First-principles data

Q: What does PBEsol+DMFT give for VCoGe in P63/mmc, no. 194?
A: The highest long-lived on-site d-electron moment in the paramagnetic (PM) phase is 0.492 μB, the maximum short-time (τ = 0) d-shell moment is 1.940 μB and the quasiparticle mass enhancement is 1.494.

Q: What does PBEsol+DMFT give for δ-titanium(III) nitride?
A: The highest long-lived on-site d-electron moment in the paramagnetic (PM) phase is 0.094 μB, the maximum short-time (τ = 0) d-shell moment is 1.427 μB and the quasiparticle mass enhancement is 1.184.